First-principles data

[transition-state theory on RPBE//r2SCAN+rVV10] (0001) face of alpha-quartz SiO2 bearing 9.7 geminal silanols per square nanometer, etch step (*O)SiF3 + HCl(g) + H2O(g) → *OH + H2O(g) + SiClF3(g) (HCl breaking the last Si-O back bond, with H2O as the proton's relay; once the site has reacted with 1 HF), cell area 1.44 nm² (remark: r2SCAN+rVV10 missed its lab check on barriers; a proton is already shared or passed in the adsorbed state; the products lie above the transition state): log₁₀ of the surface reaction rate constant k (s⁻¹) from the adsorbed state at 25 °C = -22.2, log₁₀ of the surface reaction rate constant k (s⁻¹) from the adsorbed state at 250 °C = -7.9
[transition-state theory on ωB97M-V//r2SCAN+rVV10] Si(100)-(2×1), with one H on each dimer atom, etch step (*Si)2(*SiH)SiF + HF(g) + NH3(g) → (*Si)(*SiH)SiF2 + *SiH + NH3(g) (HF breaking the Si-Si back bond, with NH3 as the proton's relay), 1.18 nm² cell (remark: r2SCAN+rVV10 missed its lab check on barriers): log10 k (k in s⁻¹) at 25 °C, starting from the adsorbed state = -2.6, log10 k (k in s⁻¹) at 250 °C, starting from the adsorbed state = 3.9, log10 k (k in s⁻¹) at 600 °C, starting from the adsorbed state = 7.3
[transition-state theory on HSE06-D3(BJ)//r2SCAN+rVV10 with a CCSD(T) cluster correction] H-covered Si0.5Ge0.5(100) surface (2×1, 1 H on each dimer atom), etch step (*Si)Si(OH)3 + H2O(g) + H2O(g) → *SiH + H2O(g) + Si(OH)4(g) (H2O breaking the last Si-Si back bond, with a second H2O as the proton's relay; once the site has reacted with 2 H2O), Si center with initial d(Si–O) = 1.63, 1.64, 1.65 Å and d(Si–Si) = 2.36 Å, breaking the 2.36 Å bond, cell area 1.22 nm² (remark: r2SCAN+rVV10 missed its lab check on barriers; one random arrangement of the alloy): log₁₀ of the surface reaction rate constant k (s⁻¹) from the adsorbed state at 25 °C = -5.9, log₁₀ of the surface reaction rate constant k (s⁻¹) from the adsorbed state at 250 °C = 1.9, log₁₀ of the surface reaction rate constant k (s⁻¹) from the adsorbed state at 600 °C = 6.0